Within HSE06 hybrid DFT, Rb$_{2}$SrSnTe$_{4}$(100) surface (I$\bar{4}$2m) (13.0-Å-thick slab) is found to have a mean nearest-neighbor separation of 3.054 Å, an extent of the slab's atomic coordinates along the surface normal of 11.92 Å and a shortest nearest-neighbor distance of 2.756 Å. Ca$_{2}$LaNi(110) surface (P4mm) (10.0-Å-thick slab) was studied in r2SCAN meta-GGA, where its mean nearest-neighbor separation equals 2.956 Å, its extent of the slab's atomic coordinates along the surface normal equals 8.129 Å and its shortest nearest-neighbor distance equals 2.593 Å. Within r2SCAN meta-GGA, MgSc$_{2}$N(10$\bar{1}$0) surface (P6$_{3}$/mmc) (8.3-Å-thick slab) is found to have a mean nearest-neighbor separation of 2.383 Å, an extent of the slab's atomic coordinates along the surface normal of 7.508 Å and a shortest nearest-neighbor distance of 2.111 Å. TiNbMnRu(110) surface (P4mm) (19.3-Å-thick slab) was studied in r2SCAN meta-GGA, where its mean nearest-neighbor separation equals 2.576 Å, its extent of the slab's atomic coordinates along the surface normal equals 17.42 Å and its shortest nearest-neighbor distance equals 2.387 Å. Within DFT (PBEsol), a slab cut parallel to the (110) plane of Ba$_{5}$Mg$_{4}$Ga (thickness ≈ 9 Å, indexed as {110} in the underlying cubic cell, Sn substituted for the outermost Ga) is found to have a mean nearest-neighbor separation of 3.551 Å, a vertical distance between the top and bottom atoms of 6.154 Å and a nearest-neighbour separation between a substitutional atom and the host film of 3.459 Å. Within DFT (PBEsol), the (100) surface of Ti2NiZn5 (I4/mmm) (9.6 Å film) is found to have a mean nearest-neighbor separation of 2.556 Å, an extent of the slab's atomic coordinates along the surface normal of 7.718 Å and a shortest nearest-neighbor distance of 2.422 Å. A slab cut parallel to the (100) plane of NiHfAs$_{2}$ (film thickness ~10 Å, plane indexed on the ordered lattice, Bi replacing the outermost As atoms) was studied in DFT (PBEsol), where its mean nearest-neighbor separation equals 2.555 Å, its vertical distance between the top and bottom atoms equals 9.216 Å and its nearest-neighbour separation between a substitutional atom and the host film equals 2.522 Å. Within r2SCAN meta-GGA, NiAgCu$_{2}$Al$_{6}$(010) surface (Cm) (4.1-Å-thick slab) is found to have a mean nearest-neighbor separation of 2.460 Å, an extent of the slab's atomic coordinates along the surface normal of 2.651 Å and a shortest nearest-neighbor distance of 2.396 Å. Within DFT (PBEsol), ScZrRuFe(110) surface (F$\bar{4}$3m) (6.7-Å-thick slab) is found to have a mean nearest-neighbor separation of 2.673 Å, an extent of the slab's atomic coordinates along the surface normal of 4.694 Å and a shortest nearest-neighbor distance of 2.625 Å. IrZn$_{2}$Ge(0001) surface (P6$_{3}$/mmc) (12.3-Å-thick slab) was studied in r2SCAN meta-GGA, where its mean nearest-neighbor separation equals 2.502 Å, its extent of the slab's atomic coordinates along the surface normal equals 10.59 Å and its shortest nearest-neighbor distance equals 2.399 Å. Au$_{3}$Ag$_{2}$In(11$\bar{2}$0) surface (P$\bar{6}$m2) (4.4-Å-thick slab) was studied in r2SCAN meta-GGA, where its mean nearest-neighbor separation equals 2.800 Å, its extent of the slab's atomic coordinates along the surface normal equals 3.611 Å and its shortest nearest-neighbor distance equals 2.778 Å. Within HSE06 hybrid DFT, ilmenite magnesium titanate(10$\bar{1}$1) surface (12.5-Å-thick slab) is found to have a mean nearest-neighbor separation of 1.866 Å, an extent of the slab's atomic coordinates along the surface normal of 11.89 Å and a shortest nearest-neighbor distance of 1.728 Å. Within r2SCAN meta-GGA, TaRh$_{2}$(001) surface (Cmcm) (9.7-Å-thick slab) is found to have a mean nearest-neighbor separation of 2.635 Å, an extent of the slab's atomic coordinates along the surface normal of 7.831 Å and a shortest nearest-neighbor distance of 2.580 Å. Within r2SCAN meta-GGA, Co$_{4}$AgSe$_{8}$(001) surface (F$\bar{4}$3m) (10.0-Å-thick slab) is found to have a mean nearest-neighbor separation of 2.331 Å, an extent of the slab's atomic coordinates along the surface normal of 8.049 Å and a shortest nearest-neighbor distance of 2.233 Å. Within r2SCAN meta-GGA, the (110) surface of Fe2Al (I41/amd) (3.8 Å film) is found to have a mean nearest-neighbor separation of 2.453 Å, an extent of the slab's atomic coordinates along the surface normal of 2.771 Å and a shortest nearest-neighbor distance of 2.276 Å. Within r2SCAN meta-GGA, the (10-10) surface of Sc2Co3Ga (P63/mmc) (8.6 Å film) is found to have a mean nearest-neighbor separation of 2.501 Å, an extent of the slab's atomic coordinates along the surface normal of 7.192 Å and a shortest nearest-neighbor distance of 2.236 Å.